[DFT (r2SCAN)] LaFeAl2O6 (space group R3), neutral Al vacancy (site 1 of 2), 40-atom cell (remark: not the ground state): mean outward shift of the defect site's first shell of neighbours = 0.167 Å, largest shift of a host atom = 0.307 Å
[r²SCAN+rVV10] Sc2Ge2Te5 (space group R3m), neutral Ge vacancy (site 2 of 2), 36-atom cell: mean outward shift of the defect site's first shell of neighbours = 0.030 Å, largest shift of a host atom = 0.388 Å
[DFT (PBEsol)] tetragonal europium gold germanide EuAu2Ge2 (space group I4/mmm, #139), neutral Eu-site vacancy (V_Eu), periodic cell with 25 atoms: mean outward shift of the defect site's first shell of neighbours = 0.006 Å, largest shift of a host atom = 0.061 Å
[DFT (r2SCAN)] In2GaTe3 (space group P-3m1), neutral In vacancy, 24-atom cell: mean outward shift of the defect site's first shell of neighbours = 0.064 Å, largest shift of a host atom = 0.166 Å
[DFT (r2SCAN)] Ge6SSe4Te (space group P3m1), neutral Se-on-Ge antisite (site 6 of 6), 48-atom cell: mean outward shift of the defect site's first shell of neighbours = 0.375 Å, largest shift of a host atom = 0.400 Å
[DFT (PBEsol)] monoclinic BaMg4In8 intermetallic (space group C2/m, #12), neutral In antisite on the Mg site (In_Mg) (site 1 of 2), periodic cell with 26 atoms: mean outward shift of the defect site's first shell of neighbours = 0.036 Å, largest shift of a host atom = 0.061 Å
[DFT (r2SCAN)] Mn2CoNi5 (space group P4/mmm), neutral Mn vacancy (next to 4 Co and 8 Ni), 32-atom cell: mean outward shift of the defect site's first shell of neighbours = -0.059 Å, largest shift of a host atom = 0.122 Å
[DFT (PBEsol)] orthorhombic USeTe (space group Pnma, #62), neutral U-site vacancy (V_U), periodic cell with 24 atoms: mean outward shift of the defect site's first shell of neighbours = 0.007 Å, largest shift of a host atom = 0.177 Å
[DFT (r2SCAN)] rhombohedral Ga4Al4P7As (space group R3m, #160), neutral Al antisite on the Ga site (Al_Ga) (site 3 of 4), periodic cell with 48 atoms: mean outward shift of the defect site's first shell of neighbours = 0.002 Å, largest shift of a host atom = 0.004 Å
[DFT (r2SCAN)] monoclinic cadmium indium gallium oxide CdInGaO4 (space group Cm, #8), neutral Cd-site vacancy (V_Cd), periodic cell with 28 atoms: mean outward shift of the defect site's first shell of neighbours = 0.044 Å, largest shift of a host atom = 0.329 Å
[DFT (r2SCAN)] orthorhombic In3AlN2P2 (space group Amm2, #38), neutral P-site vacancy (V_P), periodic cell with 32 atoms: mean outward shift of the defect site's first shell of neighbours = -0.121 Å, largest shift of a host atom = 0.388 Å
[DFT (r2SCAN)] monoclinic In5Al2P4Sb3 (space group Cm, #8), neutral In antisite on the Al site (In_Al) (next to 4 P), periodic cell with 42 atoms: mean outward shift of the defect site's first shell of neighbours = 0.147 Å, largest shift of a host atom = 0.149 Å
[DFT (r2SCAN)] TiTaCo4Pt2 (space group Pmm2), neutral Ti-on-Ta antisite, 32-atom cell (remark: doubtful): mean outward shift of the defect site's first shell of neighbours = -0.006 Å, largest shift of a host atom = 0.023 Å
[DFT (r2SCAN)] tetragonal RhCo2Ni9 intermetallic (space group P4/mmm, #123), neutral Co antisite on the Rh site (Co_Rh), periodic cell with 48 atoms: mean outward shift of the defect site's first shell of neighbours = -0.036 Å, largest shift of a host atom = 0.042 Å
[DFT (r2SCAN)] monoclinic Li2PbGeS3Se (space group Cm, #8), neutral Se antisite on the Pb site (Se_Pb), periodic cell with 32 atoms: mean outward shift of the defect site's first shell of neighbours = 0.041 Å, largest shift of a host atom = 0.301 Å
[DFT (r2SCAN)] hexagonal Mg2Ni3In intermetallic (space group P6_3/mmc, #194), neutral In-site vacancy (V_In), periodic cell with 36 atoms: mean outward shift of the defect site's first shell of neighbours = -0.102 Å, largest shift of a host atom = 0.124 Å